Computed values

According to ωB97M-V//ωB97X-D3(BJ), gaseous Zn(OEt) (name: ethoxozinc) has a Zn 4s share of the extra electron's orbital in the relaxed anion of 65 %, a O 2p share of the extra electron's orbital in the relaxed anion of 20 %, a share of the extra electron's orbital in the relaxed anion that lies outside the free atoms' occupied shells of 9 % and a root-mean-square radius of the extra electron's orbital in the relaxed anion of 2.1 Å.
According to ωB97M-V//ωB97X-D3(BJ), gaseous Zn(CF3)2 (name: bis(trifluoromethyl)zinc) has a Zn 4s share of the extra electron's orbital in the relaxed anion of 45 %, a C 2s share of the extra electron's orbital in the relaxed anion of 12 %, a C 2p share of the extra electron's orbital in the relaxed anion of 10 %, a F 2p share of the extra electron's orbital in the relaxed anion of 4 %, a share of the extra electron's orbital in the relaxed anion that lies outside the free atoms' occupied shells of 28 % and a root-mean-square radius of the extra electron's orbital in the relaxed anion of 2.0 Å.
According to ωB97M-V//ωB97X-D3(BJ), gaseous ZnEtF (name: ethylfluorozinc) (remark: the ion is at best metastable) has a Zn 4s share of the extra electron's orbital in the relaxed anion of 44 %, a C 2p share of the extra electron's orbital in the relaxed anion of 13 %, a C 2s share of the extra electron's orbital in the relaxed anion of 5 %, a share of the extra electron's orbital in the relaxed anion that lies outside the free atoms' occupied shells of 31 % and a root-mean-square radius of the extra electron's orbital in the relaxed anion of 2.4 Å.
According to ωB97M-V//ωB97X-D3(BJ), gaseous ZnEt(iPr) (name: ethyl(isopropyl)zinc) (remark: more diffuse functions might bind the anion more; the ion is at best metastable) has a Zn 4s share of the extra electron's orbital in the relaxed anion of 28 %, a C 2p share of the extra electron's orbital in the relaxed anion of 13 %, a C 2s share of the extra electron's orbital in the relaxed anion of 7 %, a share of the extra electron's orbital in the relaxed anion that lies outside the free atoms' occupied shells of 50 % and a root-mean-square radius of the extra electron's orbital in the relaxed anion of 3.0 Å.
According to ωB97M-V//ωB97X-D3(BJ), gaseous Zn(NHtBu)2 (name: bis(tert-butylamido)zinc) (remark: the ion is at best metastable) has a Zn 4s share of the extra electron's orbital in the relaxed anion of 43 %, a N 2p share of the extra electron's orbital in the relaxed anion of 14 %, a N 2s share of the extra electron's orbital in the relaxed anion of 5 %, a share of the extra electron's orbital in the relaxed anion that lies outside the free atoms' occupied shells of 32 % and a root-mean-square radius of the extra electron's orbital in the relaxed anion of 2.4 Å.
According to ωB97M-V//ωB97X-D3(BJ), gaseous ZnH(SiMe3) (name: hydrido(trimethylsilyl)zinc) (remark: the ion is at best metastable) has a Zn 4s share of the extra electron's orbital in the relaxed anion of 20 %, a Si 3p share of the extra electron's orbital in the relaxed anion of 16 %, a H 1s share of the extra electron's orbital in the relaxed anion of 7 %, a Si 3s share of the extra electron's orbital in the relaxed anion of 4 %, a share of the extra electron's orbital in the relaxed anion that lies outside the free atoms' occupied shells of 48 % and a root-mean-square radius of the extra electron's orbital in the relaxed anion of 2.6 Å.
At the ωB97M-V//ωB97X-D3(BJ) level, gaseous ZnCl(OSiH3) (name: chloro(siloxo)zinc) shows a Zn 4s share of the extra electron's orbital in the relaxed anion of 59 %, a Cl 3p share of the extra electron's orbital in the relaxed anion of 12 %, a O 2p share of the extra electron's orbital in the relaxed anion of 5 %, a share of the extra electron's orbital in the relaxed anion that lies outside the free atoms' occupied shells of 18 % and a root-mean-square radius of the extra electron's orbital in the relaxed anion of 2.0 Å.
According to ωB97M-V//ωB97X-D3(BJ), gaseous ZnCl(OMe) (name: chloro(methoxo)zinc) has a Zn 4s share of the extra electron's orbital in the relaxed anion of 57 %, a Cl 3p share of the extra electron's orbital in the relaxed anion of 11 %, a O 2p share of the extra electron's orbital in the relaxed anion of 6 %, a share of the extra electron's orbital in the relaxed anion that lies outside the free atoms' occupied shells of 20 % and a root-mean-square radius of the extra electron's orbital in the relaxed anion of 2.0 Å.
At the ωB97M-V//ωB97X-D3(BJ) level, gaseous Zn(NH2)2 (name: diamidozinc) (remark: the ion is at best metastable) shows a Zn 4s share of the extra electron's orbital in the relaxed anion of 39 %, a N 2p share of the extra electron's orbital in the relaxed anion of 13 %, a N 2s share of the extra electron's orbital in the relaxed anion of 5 %, a share of the extra electron's orbital in the relaxed anion that lies outside the free atoms' occupied shells of 40 % and a root-mean-square radius of the extra electron's orbital in the relaxed anion of 2.8 Å.
According to ωB97M-V//ωB97X-D3(BJ), gaseous ZnCl2(NH3) (name: amminedichlorozinc) has a Zn 4s share of the extra electron's orbital in the relaxed anion of 55 %, a Cl 3p share of the extra electron's orbital in the relaxed anion of 16 %, a share of the extra electron's orbital in the relaxed anion that lies outside the free atoms' occupied shells of 22 % and a root-mean-square radius of the extra electron's orbital in the relaxed anion of 2.2 Å.
According to ωB97M-V//ωB97X-D3(BJ), gaseous Zn(OMe) (name: methoxozinc) has a Zn 4s share of the extra electron's orbital in the relaxed anion of 65 %, a O 2p share of the extra electron's orbital in the relaxed anion of 19 %, a share of the extra electron's orbital in the relaxed anion that lies outside the free atoms' occupied shells of 10 % and a root-mean-square radius of the extra electron's orbital in the relaxed anion of 2.1 Å.